Calculated properties

With DFT (PBE), we obtain for ordered RbCl$_{0.5}$Br$_{0.5}$ in P4/mmm ((001) plane strained biaxially by +3%, remaining dimensions unchanged) a lowest Γ-point phonon frequency excluding acoustic modes (imaginary reported as negative) of 27.78 cm-1, an ε$_∞$ (isotropic average) of 2.626, a polarization-averaged long-wavelength refractive index of 1.621 and a linear birefringence (e-ray index minus o-ray index) of -0.009.
Calculations on InGaO$_3$ in R$\bar{3}$ with r2SCAN+rVV10 yield a lowest Γ-point phonon frequency excluding acoustic modes (imaginary reported as negative) of 138.4 cm-1.
With MACE-MPA-0 (machine-learned potential), we obtain for Cd$_2$PI in P3m1 a lowest Γ-point phonon frequency excluding acoustic modes (imaginary reported as negative) of 29.10 cm-1.
Calculations on ZrAlB4 in Pmmm with DFT (PBE) yield a lowest Γ-point phonon frequency excluding acoustic modes (imaginary reported as negative) of 147.7 cm-1.
Calculations on In2GaAlO6 in P-6m2 (+1.2% biaxial strain in the (0001) plane) with DFT (PBEsol) yield a lowest Γ-point phonon frequency excluding acoustic modes (imaginary reported as negative) of 87.82 cm-1, an ε$_∞$ (isotropic average) of 4.282, a polarization-averaged long-wavelength refractive index of 2.069 and a linear birefringence (e-ray index minus o-ray index) of -0.023.
Calculations on SnO$_2$ in P6$_3$mc ((0001) biaxial strain, ε = +4.5%) with PBE+D3(BJ) yield a lowest Γ-point phonon frequency excluding acoustic modes (imaginary reported as negative) of 59.23 cm-1.
With PET-OMat-S (machine-learned potential), we obtain for SbSe3 in P4/mmm (+1.8% shear strain between [001] and [100]) a lowest Γ-point phonon frequency excluding acoustic modes (imaginary reported as negative) of 36.60 cm-1.
Calculations on an ultrathin sheet of GeSe with DFT-LDA yield a lowest Γ-point phonon frequency excluding acoustic modes (imaginary reported as negative) of 76.45 cm-1.